DFT results

When the Ge(Si)⁰ defect in WGeSi (I4mm) (-1% biaxial strain in the (001) plane, 27-atom supercell) is calculated with GGA-PBE, the near-Fermi-level density of states (DOS, window half-width ≈ 0.4 eV) is 0.222 states/eV per atom.
When lithium niobate-type ZnGeO₃ is calculated with rigid-ion Morse (force field), the V/N is 9 A^3/atom.
When ZnSiN₂ (R3m) is calculated with SevenNet-0 (machine-learned potential), the V/N is 11 A^3/atom.
When a 2D sheet of ordered Mo₀.₅W₀.₅Se₂ (C2/m) (1-layer) is calculated with HSE06@PBE, the CBM depth below vacuum is 3.3 eV.
We ran GGA-PBEsol on the (001) facet of VTi₂N₃ (I4/mmm) (film 18.8 angstroms in thickness) and found that its workfunction is 3.2 eV.
When Ga₅AlPAs₂Sb₃ (Pm) is calculated with PET-OMat-S (machine-learned potential), the Hill-averaged shear modulus G_H is 33.54 GPa, the Young's modulus E in the Hill approximation is 83.00 GPa, the maximum phonon frequency at Γ (simulation cell) is 337.4 cm^-1, the energy of mixing ΔE_mix (reference states: Ga₆PAs₂Sb₃ and Al₆PAs₂Sb₃, both in space group Pm) is 8.441 meV atom⁻¹, the VRH Poisson's ratio is 0.237 and the Vickers hardness (empirical model) is 5.064 GPa.
When a sheet of ZrTe2 (P-3m1) (3 layers) is calculated with PBE+D3(BJ), the average nearest-neighbor distance is 2.884 Å, the geometric thickness (center to center of the outermost atoms) is 16.81 Å and the average interlayer spacing is 6.571 Å.
When a neutral Cu interstitial in orthorhombic PdSe2 (Pbca) (24-atom cell, Se-rich) is calculated with PET-MAD-S 1.6 (machine-learned potential) (remark: doubtful: it includes the strain energy of another functional's geometry), the defect formation enthalpy ΔH_f is 1.0 eV.
When a 2D sheet of Ge₂CrWTe₆ is calculated with GGA-PBEsol (remark: doubtful: a missing or small moment may come from starting with too little spin, or none), the net magnetic moment μ is 0.3 μB per atom.
When MoSnS₂Se₂ (P3m1) is calculated with r²SCAN+rVV10, the cell length a is 3.448 Å and the unit cell dimension c is 25.16 Å.
We ran GGA-PBE on the Te(Pb)⁰ defect in CdPbTe₂ (R3̄m) (pure-element reservoirs, 28-atom supercell) (remark: doubtful: it includes the strain energy of another functional's geometry) and found that its defect formation enthalpy ΔH_f is 1.4 eV.
When a neutral Mo-on-W antisite in WMoO6 (P4mm) (32-atom cell) is calculated with DFT-LDA, the calculated largest gap near E_F is 0.244 eV and the calculated HOMO-LUMO energy gap ΔE_HL is 0.000 eV.